With r2SCAN+U, we obtain for Ba₄Cu₃MnO₈ (P4₂/mmc) a net magnetic moment of 0.00 μB per atom.

With r2SCAN, we obtain for Ni₄Sn₇As₆ (R3̄) a net magnetic moment of 0.00 μB per atom.